First-principles data

r²SCAN+rVV10 on rescaled rev-vdW-DF2 geometries gives Si in place of one Mo atom 0.1 Å below the Mo/Si-terminated tetragonal MoSi2(110) surface (remark: the same calculation in rev-vdW-DF2 missed its lab check on pure metals) a substitutional formation energy E_form (Si supplied by solid silicon, Mo removed to solid molybdenum) of 1.84 eV and a solute segregation energy (zero at the corresponding site 4.6 Å deep, negative where this site is more stable) of -3.21 eV. HSE06 at r²SCAN's lattice gives the H_i-N_O complex in baddeleyite (zirconium dioxide) (charge +2, at a 3-fold site of O, C1 symmetry, local vibrational mode: the 3rd highest of 3, mainly a stretch of O-N) (remark: its lab check passed, but had no case like this) a harmonic frequency ω of 955 cm^-1. rev-vdW-DF2 predicts that Ta(NMe2)5 adsorbed on bare Ru(0001) (coverage 0.99 per nm², reacted: split into TaC8H24N4 (on Ru) and C2H6N (on Ru), 1 Ta-N bond opened) (remark: the same calculation in r2SCAN+rVV10 missed its lab check; other products may be lower) has an energy change on reactive adsorption of the gas-phase molecule (negative if exothermic) of -2.57 eV. ωB97M(2)//PBE0-D3(BJ) gives the gas-phase reaction ZrCl3(NEtMe) → ZrCl2(NEtMe) + Cl (remark: not checked against measurements) a DH_298 (bond dissociation enthalpy) of 488.1 kJ mol⁻¹. r²SCAN with semicore states predicts that an O atom (bonded to 1 In, 2 Ga and 1 Zn at 1.83 to 2.27 Å) in amorphous In-Ga-Zn-O (In:Ga:Zn = 2:1:1) (defect-free, melt-quenched sample 3) (remark: such values missed their lab check; a learned potential made the glass; the sign means little, as η is near 1) has a ¹⁷O quadrupole coupling C_Q (eQV_zz/h) of -3.50 MHz. r²SCAN-D4//ωB97X-D3(BJ) predicts that the gas-phase dissociative electron attachment e⁻ + AsCl2(OEt) → AsCl2 + OEt⁻ (remark: not checked against measurements) has a thermochemical onset at 0 K of 1.47 eV. harmonic transition-state theory on optB88-vdW//rev-vdW-DF2 gives CH4(ads) → CH3(ads) + H(ads) on NiAl(110) with mixed Al/Ni termination (remark: the same calculation in rev-vdW-DF2 missed its lab check on barriers) a log10 of the rate constant of the forward reaction in s⁻¹ at 200 °C of -3.4, a log10 of the rate constant of the forward reaction in s⁻¹ at 300 °C of -1.0, a log10 of the rate constant of the forward reaction in s⁻¹ at 400 °C of 0.8, a log10 of the reverse rate coefficient in s⁻¹ per surface site at 300 °C, for unit coverages of the reacting species of 7.1 and a log10 of the reactive sticking coefficient at 300 °C of -12.4. r²SCAN+rVV10 predicts that an unsupported (110) slab of rutile SnO2 (space group P42/mnm) containing 3 cation layers (no adsorbates) (remark: not checked against measurements) has a layer-averaged bond length for cation layer 1 (layer 1 outermost, both faces averaged) of 2.050 Å and a layer-averaged bond length for cation layer 2 (layer 1 outermost, both faces averaged) of 2.060 Å. PBE0-D3(BJ) on r²SCAN+rVV10 geometries predicts that the reaction Ti-O + H2 → Ti-H + H-O of one molecule with one Ti-O bond in TiO2 with an amorphous structure (one scissile bond of 1.83 Å selected for a low-lying transition state, with 6 O around the target Ti and 2 Ti around the leaving O, whose other bond is at 146° to it) (remark: a learned potential made the glass) has a calculated band gap at Γ of the host cell before the molecule is added of 4.96 eV and a calculated HOMO–LUMO gap of the reactant-complex cell at Γ of 4.94 eV. r²SCAN on HSE06 geometries predicts that the v_Al-Si_Al complex in alpha-aluminum oxide (charge 0, spin 1, about C1 symmetry, nucleus: Si with 6 O at 1.75 to 1.88 Å, part of the defect, 3.8 Å from the atom with the most spin) (remark: the isotropic part lacks core polarization) has an isotropic hyperfine constant a(²⁹Si) of 0.69 MHz and a b(²⁹Si) (A∥ = a + 2b) of -0.17 MHz. LAK on r²SCAN geometries gives an O atom (of a hydroxyl; neighbours Zn at 2.09 Å (which has 4 O), In at 2.18 Å (5 O), In at 2.23 Å (5 O); H at 1.027 Å; 1.03 Å from the defect) at interstitial H (charge +1; as a hydroxyl; nearest metals In at 2.4 Å, In at 2.6 Å, Zn at 2.8 Å, Zn at 2.8 Å and Ga at 2.8 Å) in InGaZnO4 quenched into the amorphous state at 270 K ps⁻¹ (remark: such values missed their lab check; a learned potential made the glass; the sign means little, as η is near 1) a ¹⁷O quadrupole coupling C_Q (eQV_zz/h) of 3.41 MHz and a η (EFG) of 0.95. LC-ωPBE-D3(BJ)/SMD//B3LYP-D4 predicts that the aqueous oxidation of the Si-Si bond of Si(SiH3)2(OH)-SiH3 (a cluster model of silicon) by peracetic acid (3 further explicit waters, etchant at 1 mol/L, multistep oxidation) (remark: this method missed its lab check) has a ΔG‡ at 25 °C (maximum rise in G from the reactants or any prior minimum) of 104.7 kJ mol⁻¹ and a log10 of the reaction rate per bond in 1/s from the Eyring equation at 25 °C with 1 M etchant of -5.6. RPBE gives carbon at the coherent interface between Rh(111) and Ru(0001) (0.75 nm² of interface per solute atom, supercell with 1:1 surface cells, rotation angle 0°, in-plane strains in Ru of -0.6% and -0.6%) (remark: the same calculation in r2SCAN missed its lab check; an idealized interface, with no sites tried inside the Ru; the conductor would break within itself first) a solute-induced change in the work of separation per solute atom in the Rice-Wang model, solute on the Ru side after fracture (negative = embrittling) of -0.78 eV. DD-PBE0 on HSE06 geometries gives Ge_N in β-silicon nitride (P6_3/m) (charge 0, spin 1/2, on the N site with 3 Si at a mean 1.73 Å, about C3h symmetry, nucleus: Ge with 3 Si at 2.14 Å, part of the defect and with the most spin) (remark: this charge is never the stable one; the isotropic part lacks core polarization) an isotropic hyperfine coupling A_iso of the ⁷³Ge nucleus of -14.1 MHz and a ⁷³Ge dipolar hyperfine constant T (A∥ = a_iso + 2T) of -35.2 MHz. PBE0-D3(BJ) gives gaseous Co(MeCp)2 (remark: a ground state's spin is unsure) a molecular dipole of 0.55 D, an energy of the highest-lying occupied molecular orbital of -4.25 eV, a calculated HOMO-LUMO energy gap of 3.20 eV, a zero-point correction of 585.0 kJ mol⁻¹, a S° at T = 298 K of 460 J/(mol K) and a strongest infrared absorption peak, harmonic wavenumber of 806 cm^-1. r²SCAN-D4//ωB97X-D3(BJ) predicts that the gas-phase dissociative electron attachment e⁻ + EtCHO → C2H5⁻ + HCO (parent molecule: propanal) (remark: not checked against measurements) has a thermochemical onset at 0 K of 3.70 eV. PBEsol on r²SCAN geometries gives vacancy-mediated Na diffusion in titanium nitride (TiN) (Fm-3m) (substituting for Ti, as a complex with a vacant Ti site) (remark: the same calculation in r2SCAN missed its lab check) an activation energy of diffusion at a fixed vacancy concentration of 3.95 eV. transition-state theory on optB88-vdW//r²SCAN+rVV10 gives the reaction Si-H* + MoCl5 → Si-MoCl4* + HCl on Si(100)-(2×1), with one H on each dimer atom (1.18 nm² cell, gas at 10 Pa) (remark: r2SCAN+rVV10 missed its lab check on sticking probabilities; with estimated vibrations) a log10 of the net rate per site in s⁻¹ at 150 °C, ignoring competing reactions of 0.1, a log10 of the net rate per site in s⁻¹ at 250 °C, ignoring competing reactions of 0.0, a log10 of the net rate per site in s⁻¹ at 350 °C, ignoring competing reactions of 0.0 and a log10 of the net rate per site in s⁻¹ at 450 °C, ignoring competing reactions of 0.0. ωB97M-V//r²SCAN+rVV10 predicts that (cyclopentadienyl)tris(dimethylamido)hafnium adsorbed on a full inhibitor layer of butanoic acid (bound by nPrCOOH + OH* → C4H7O2* + H2O; 5.0 per nm²) on amorphous HfO2 with 6.7×10¹⁴ OH/cm² (in-plane cell area 1.19 nm²) (remark: not checked against measurements; one patch of a glass that a learned potential made) has a molecular adsorption energy (negative if bound) of -0.97 eV. LC-ωPBE gives Ge_2O≡Ge dangling bond near the Ge(001)/Al2O3 interface (0.3 Å into the Ge from interface 2, the lower (001) face of Ge against Al2O3, total charge 0, reaction: Ge• + H2 → Ge-H + H) (remark: one path at one site in one model; the released atom ends up bonded, not free; an end point may not be fully relaxed; more than one step, with one saddle converged; the path dips below its start; not checked against measurements) an Ea (forward) of 1.08 eV. BEEF-vdW on rescaled rev-vdW-DF2 geometries gives atomic nitrogen on Al(111) (N at 2.0 at./nm², strongest binding site) (remark: the same calculation in rev-vdW-DF2 missed its lab check on pure metals) an energy change on dissociating gaseous NH3 into one N adatom and 3/2 H2(g) (negative if energy is released) of -0.21 eV. transition-state theory on RPBE with r²SCAN+rVV10's prefactor gives a lone Mo adatom on the Au-alloyed Cu(100) surface, with Au in 25% of top-layer sites (remark: not checked against measurements; the adatom is metastable, as it's lower once it enters or rearranges the surface; the added element's arrangement is assumed) a hop frequency per pathway in the easiest direction at 25 °C of 110000 s⁻¹, a hop frequency per pathway in the easiest direction at 100 °C of 3.8e+06 s⁻¹, a hop frequency per pathway in the easiest direction at 250 °C of 2.1e+08 s⁻¹ and a hop frequency per pathway in the easiest direction at 400 °C of 2e+09 s⁻¹. rev-vdW-DF2 gives the CH3N(C)CH2/Mo(110) adsorption system a total net Bader charge summed over the adsorbate atoms of -1.13 e, a ΔΦ_ads at an area of 1.12 nm² per adsorbate of -0.68 eV and a maximum harmonic vibrational wavenumber of the adsorbate of 3036 cm^-1. r²SCAN+rVV10 gives the reaction O-[C4H12NSi]* + Hf(NMe2)4 → O-Hf(NMe2)3* + [C4H12NSi]NMe2 (Hf(NMe2)4 = tetrakis(dimethylamido)hafnium) at a full inhibitor layer of bis(dimethylamino)dimethylsilane (bound by SiMe2(NMe2)2 + H* → SiC4H12N* + C2H7N; 0.7 per nm²) on SiOCH, modeled as methylated amorphous SiO2 with 2.8 Si-CH3 and 1.4 OH per nm² (in-plane cell area 1.45 nm²) (remark: not checked against measurements; one patch of a glass that a learned potential made; the slab may have a lower form) an apparent barrier (transition state vs. separated reactants) of 1.22 eV, a barrier height measured from the adsorbed state of 2.03 eV, an E(adsorbed products) − E(separated reactants) of -0.76 eV and a reaction energy from the separated reactants to the separated products of -0.47 eV. optB88-vdW//rev-vdW-DF2 predicts that *MoCl4 → *MoCl3 + *Cl on Mo3Si(110) (Si-terminated) (remark: the same calculation in rev-vdW-DF2 missed its lab check; it probably has a faster way to split) has a forward activation barrier from the adsorbed reactant of 0.17 eV and a TS energy vs. gas-phase reactant of -3.04 eV. HSE06 predicts that the F-for-O substitution in amorphous Ga-Zn oxide with 1 Ga to every 1 Zn (O site originally coordinated by three Ga atoms at 1.88, 1.88 and 1.97 Å) (remark: a learned potential made the glass; not checked against measurements; one site in one model) has an O vacancy filling energy relative to ½F2 (q = 0 empty, q = +1 filled, EF at the CBM, negative if exothermic) of -3.74 eV and an O vacancy filling energy relative to ½F2 (q = +2 empty, q = +1 filled, EF at the CBM, negative if exothermic) of -4.75 eV. ωB97M-V/C-PCM//B3LYP-D4 with no outer waters gives the reaction [WO3F(OH)]²⁻ + HF ⇌ [WO2F2(OH)2]²⁻ in aqueous solution (remark: not checked against measurements, and ωB97M-V/SMD's mean absolute error on binding constants is 8.1 log units) a logarithm of the equilibrium constant (log_10 K) at 25 °C of 11.0. scalar-relativistic ωB97M-V predicts that the isolated neutral I–Au diatomic system (lowest electronic state found, relative to the separated-atom limit) (remark: not checked against measurements) has an interatomic potential at 0.4 Å of 8906.8 eV, an interatomic potential at 0.45 Å of 6226.8 eV, an interatomic potential at 0.5 Å of 4511.1 eV, an interatomic potential at 0.6 Å of 2531.9 eV, an interatomic potential at 0.7 Å of 1467.7 eV and an interatomic potential at 0.8 Å of 881.9 eV. HSE06 predicts that the H interstitial near the SiO2/4H-SiC(1-100) interface (2.9 Å into the 4H-SiC from interface 1, bonded to 1 C + 1 Si at charge +1, bonded to 3 Si at charge -1, Fermi level at the VBM of 4H-SiC, against H2 molecules) (remark: one site in one model; not checked against measurements) has a formation energy of the +1 charge state of 0.41 eV and a formation energy of the 0 charge state of 2.89 eV. r²SCAN+rVV10 predicts that Gd-substituted polar orthorhombic Hf0.5Zr0.5O2 with Gd on 12.5% of cation sites and 3.12% of the O sites vacant to compensate it ((001) film, 0% biaxial strain, Hf14Zr14Gd4O62 SQS cell, single domain, axis 1 = long axis, axis 3 ∥ P (fluorite reference)) (remark: not checked against measurements) has a second-order elastic constant C11 of 333 GPa, a second-order elastic constant C22 of 374 GPa, a second-order elastic constant C33 of 377 GPa, a second-order elastic constant C23 of 132 GPa, a second-order elastic constant C13 of 117 GPa and a second-order elastic constant C12 of 145 GPa. PBE0-D3(BJ)/SMD//B3LYP-D4 gives GeO2 etching in water (cluster Ge(OH)3-OGe(OH)3, Ge-O bond broken by 2 HF) (microsolvated by 3 additional H2O, c(preassociated etchant) = 1 mol/L, associative path) (remark: this method missed its lab check; in ωB97M-V/SMD it lies below a neighboring minimum, so is no barrier from that side) a Gibbs free energy change from the isolated reactants to the second transition state (hydrogen transfer) at 25 °C of 15.3 kJ mol⁻¹. r²SCAN gives ZnO in the P63mc structure containing 8.8×10²⁰ aluminum impurities per cubic centimeter on 2.08% of the zinc lattice positions (neutral dopants in a periodic supercell, undoped r2SCAN lattice parameters, without SOC) (remark: the same calculation in HSE06 missed its lab check) a calculated energy gap change of the dopant-free host with an equal number of excess electrons in a homogeneous neutralizing background of -0.018 eV, an upward shift of the absorption onset energy (pristine host, same electron density, uniform neutralising background) of 1.162 eV, an electron optical effective mass (undoped host, same electron concentration, jellium background) of 0.437 m_0 and a bare plasma energy of the jellium-doped host at the same electron density of 1.67 eV.